Calculated properties

At the r²SCAN+rVV10 level, Ba3Th2ZrAs6 (C2/m, No. 12) shows an electron mass (at 2° from [101]) of 0.22 m_e, an electron mass (along b) of 0.24 m_e and an electron mass (along [10−1]) of 0.25 m_e. At the r²SCAN+rVV10 level, K2UPu2S6 (C2/m, No. 12) shows an other spins edge below the valence band top of 1.95 eV and an other spins edge above the conduction band bottom of 1.06 eV. According to DFT (r2SCAN), LiBa3IrO6 (C2/c, No. 15) has a largest spin moment within a sphere of 0.80 μB and a best other order less best altermagnet of -0.4 meV per magnetic atom. At the DFT (r2SCAN) level, VFePt2 (P4/mmm) shows a site moments (V) of -2.06 μB, a site moments (Fe) of 3.12 μB and a site moments (Pt) of 0.16 μB. At the r²SCAN+rVV10 level, C11H6F5NO2 (P-1, No. 2) shows a hole mass (along a) of 3.0 m_e and a hole mass (along c) of 6.3 m_e. At the DFT (r2SCAN) level, MgPtSi (Pnma) shows a colour CIELAB (L*) of 81, a colour CIELAB (a*) of 3, a colour CIELAB (b*) of 10 and a colour CIELAB (C*) of 10. At the DFT (r2SCAN) level, Bi24V2O41 (P222, No. 16) shows a volume of 16 Å³/atom. According to DFT (r2SCAN), Y3Fe8Ni (R-3m, No. 166) has a resistivity times mean free path along worst axis of 25.2 ×10⁻¹⁶ Ω m² and a spin polarisation of current of 24 %.